According to HSE, oxygen-site nitrogen in α-Al2O3 (space group R-3c) (charge 0, spin 1/2, about C2 symmetry, nucleus: Al with 6 O at 1.85 to 2.02 Å, 4.69 Å from the atom with the most spin, mean of 2 alike) (remark: the isotropic part lacks core polarization) has an isotropic ²⁷Al HFCC of 2.86 MHz and an axial part b of the aluminum-27 hyperfine interaction (A∥ = A_iso + 2b) of 0.73 MHz.